Simulation summary

Ba<sub>2</sub>GdInSe<sub>5</sub> in Cmc2<sub>1</sub>, orthorhombic (temperature: 600 K) was studied in r2SCAN+rVV10, where its frequency at 50% cumulative lattice thermal conductivity for 100 nm grains equals 41 cm⁻¹ and its frequency at 90% cumulative lattice thermal conductivity for 100 nm grains equals 93 cm⁻¹.
SrLaNiRuO<sub>6</sub> in Pc, monoclinic (temperature: 300 K) was studied in r2SCAN+U, where its frequency at 50% cumulative lattice thermal conductivity for 100 nm grains equals 63 cm⁻¹ and its frequency at 90% cumulative lattice thermal conductivity for 100 nm grains equals 211 cm⁻¹.
Nd3Si2S8I in C2/c (at 600 K) was studied in r²SCAN, where its frequency at 50% cumulative lattice thermal conductivity for 100 nm grains equals 38 cm⁻¹ and its frequency at 90% cumulative lattice thermal conductivity for 100 nm grains equals 172 cm⁻¹.
Within r2SCAN+U, Zn<sub>2</sub>Al<sub>3</sub>CrO<sub>8</sub> in R-3m, rhombohedral (temperature: 300 K) is found to have a frequency at 50% cumulative lattice thermal conductivity for 100 nm grains of 130 cm⁻¹ and a frequency at 90% cumulative lattice thermal conductivity for 100 nm grains of 326 cm⁻¹.
Within r²SCAN, GdGaGe<sub>2</sub>O<sub>7</sub> in P2<sub>1</sub>/c, monoclinic (temperature: 300 K) is found to have a frequency at 50% cumulative lattice thermal conductivity for 100 nm grains of 61 cm⁻¹ and a frequency at 90% cumulative lattice thermal conductivity for 100 nm grains of 175 cm⁻¹.
MgZnSnSe<sub>4</sub> in I-4, tetragonal (temperature: 600 K) was studied in r2SCAN+rVV10, where its frequency at 50% cumulative lattice thermal conductivity for 100 nm grains equals 40 cm⁻¹ and its frequency at 90% cumulative lattice thermal conductivity for 100 nm grains equals 81 cm⁻¹.
KCrSe<sub>2</sub> in R-3m, rhombohedral (temperature: 300 K) was studied in r²SCAN, where its frequency at 50% cumulative lattice thermal conductivity for 100 nm grains equals 93 cm⁻¹ and its frequency at 90% cumulative lattice thermal conductivity for 100 nm grains equals 149 cm⁻¹.
Within r²SCAN, Sr2BN2F in Pnma (at 600 K) is found to have a frequency at 50% cumulative lattice thermal conductivity for 100 nm grains of 59 cm⁻¹ and a frequency at 90% cumulative lattice thermal conductivity for 100 nm grains of 148 cm⁻¹.
Within r²SCAN, LiGe<sub>2</sub>N<sub>3</sub> in Cmc2<sub>1</sub>, orthorhombic (temperature: 600 K) is found to have a frequency at 50% cumulative lattice thermal conductivity for 100 nm grains of 125 cm⁻¹ and a frequency at 90% cumulative lattice thermal conductivity for 100 nm grains of 269 cm⁻¹.
Al<sub>5</sub>P<sub>3</sub>Se<sub>3</sub> in Pmm2, orthorhombic (temperature: 300 K) was studied in r²SCAN, where its frequency at 50% cumulative lattice thermal conductivity for 100 nm grains equals 98 cm⁻¹ and its frequency at 90% cumulative lattice thermal conductivity for 100 nm grains equals 200 cm⁻¹.
Within r²SCAN, antifluorite Mg<sub>2</sub>Pb (temperature: 300 K) is found to have a frequency at 50% cumulative lattice thermal conductivity for 100 nm grains of 58 cm⁻¹ and a frequency at 90% cumulative lattice thermal conductivity for 100 nm grains of 186 cm⁻¹.
Within r2SCAN+rVV10, Sr<sub>2</sub>ZnBiAs in P2<sub>1</sub>/m, monoclinic (temperature: 300 K) is found to have a frequency at 50% cumulative lattice thermal conductivity for 100 nm grains of 39 cm⁻¹ and a frequency at 90% cumulative lattice thermal conductivity for 100 nm grains of 90 cm⁻¹.
IrPSe in Pca2<sub>1</sub>, orthorhombic (temperature: 600 K) was studied in r²SCAN, where its frequency at 50% cumulative lattice thermal conductivity for 100 nm grains equals 99 cm⁻¹ and its frequency at 90% cumulative lattice thermal conductivity for 100 nm grains equals 156 cm⁻¹.
Within r²SCAN, Eu2(CN2)Cl2 in C2/m (at 300 K) is found to have a frequency at 50% cumulative lattice thermal conductivity for 100 nm grains of 54 cm⁻¹ and a frequency at 90% cumulative lattice thermal conductivity for 100 nm grains of 113 cm⁻¹.
PtSnS<sub>4</sub> in P2/m, monoclinic (temperature: 300 K) was studied in r2SCAN+rVV10, where its frequency at 50% cumulative lattice thermal conductivity for 100 nm grains equals 86 cm⁻¹ and its frequency at 90% cumulative lattice thermal conductivity for 100 nm grains equals 140 cm⁻¹.
Within r²SCAN, monoclinic KYW<sub>2</sub>O<sub>8</sub> (temperature: 300 K) is found to have a frequency at 50% cumulative lattice thermal conductivity for 100 nm grains of 65 cm⁻¹ and a frequency at 90% cumulative lattice thermal conductivity for 100 nm grains of 344 cm⁻¹.
Mg<sub>2</sub>MnIn<sub>3</sub>S<sub>8</sub> in C2/m, monoclinic (temperature: 300 K) was studied in r²SCAN, where its frequency at 50% cumulative lattice thermal conductivity for 100 nm grains equals 51 cm⁻¹ and its frequency at 90% cumulative lattice thermal conductivity for 100 nm grains equals 189 cm⁻¹.
Within r2SCAN+U, PrMnGeO<sub>5</sub> in P-1, triclinic (temperature: 600 K) is found to have a frequency at 50% cumulative lattice thermal conductivity for 100 nm grains of 68 cm⁻¹ and a frequency at 90% cumulative lattice thermal conductivity for 100 nm grains of 327 cm⁻¹.
Within r2SCAN+U, Zn2Mn3O8 in P63mc (at 300 K) is found to have a frequency at 50% cumulative lattice thermal conductivity for 100 nm grains of 93 cm⁻¹ and a frequency at 90% cumulative lattice thermal conductivity for 100 nm grains of 276 cm⁻¹.
Within r²SCAN, BaCuSi<sub>2</sub>O<sub>6</sub> in I4<sub>1</sub>/acd, tetragonal (temperature: 300 K) is found to have a frequency at 50% cumulative lattice thermal conductivity for 100 nm grains of 141 cm⁻¹ and a frequency at 90% cumulative lattice thermal conductivity for 100 nm grains of 405 cm⁻¹.
Within r²SCAN, pyrochlore Cd<sub>2</sub>Sb<sub>2</sub>O<sub>7</sub> (temperature: 600 K) is found to have a frequency at 50% cumulative lattice thermal conductivity for 100 nm grains of 76 cm⁻¹ and a frequency at 90% cumulative lattice thermal conductivity for 100 nm grains of 371 cm⁻¹.
Within r²SCAN, Dy2Be2GeO7 in P-421m (at 600 K) is found to have a frequency at 50% cumulative lattice thermal conductivity for 100 nm grains of 62 cm⁻¹ and a frequency at 90% cumulative lattice thermal conductivity for 100 nm grains of 389 cm⁻¹.
BaLaCuS3 in Pnma (at 300 K) was studied in r²SCAN, where its frequency at 50% cumulative lattice thermal conductivity for 100 nm grains equals 49 cm⁻¹ and its frequency at 90% cumulative lattice thermal conductivity for 100 nm grains equals 110 cm⁻¹.
HfSe<sub>2</sub> in R-3m, rhombohedral (temperature: 600 K) was studied in r2SCAN+rVV10, where its frequency at 50% cumulative lattice thermal conductivity for 100 nm grains equals 52 cm⁻¹ and its frequency at 90% cumulative lattice thermal conductivity for 100 nm grains equals 109 cm⁻¹.